DFT (PBEsol) run on monoclinic MoNbTi₂O₈ (space group C2/m), -2% isotropic strain within the (010) plane finished: magnetization M = 0.18 μ_B/atom
DFT (PBE) run on orthorhombic Fe₂PtNi₅ (space group Pmmm), biaxially strained by -3% in the (001) plane, cell otherwise fixed finished: magnetization M = 1.16 μ_B/atom
PBE+D3(BJ) run on trigonal VSnSe₄ (space group P-3m1), -0.75% uniaxial deformation along [11-20] finished: magnetization M = 0.18 μ_B/atom
DFT (PBEsol) run on tetragonal HfVO₄ (space group P-4m2), in the unit cell of HfSnO₄ finished: magnetization M = 0.17 μ_B/atom